According to r2SCAN+D3(BJ), cinnabar-type HgSe (P3221) (+3% biaxial strain in the (11-20) plane) has an energy relative to the unstrained cell of 6.679 meV/atom and a mean in-plane stress, positive in tension of 1.262 GPa.
At the r2SCAN level, ReO3-type calcium hexafluorozirconate (ε_biax = +0.8% in the (001) plane) shows an energy relative to the unstrained cell of 1.277 meV/atom and a mean in-plane stress, positive in tension of 1.283 GPa.